Computed values

gaseous CoCp(py), name: (cyclopentadienyl)(pyridine)cobalt by ωB97X-D3(BJ) => Hirshfeld atomic charge of Co 0.06 e, Hirshfeld (stockholder) charge of coordinated cyclopentadienyl -0.30 e, Hirshfeld charge on the pyridine ligand 0.24 e, Hirshfeld spin population on the Co atom 1.85, Hirshfeld α − β electron population of the cyclopentadienyl ligand 0.10, stockholder spin population of the pyridine ligand 0.04